With DFT (PBEsol), we obtain for Ca4PSn (space group #123) an average volume per atom of 30 Å³ per atom.
Calculations on Mo9TiV2 (space group #71) with WC yield an average volume per atom of 15 Å³ per atom.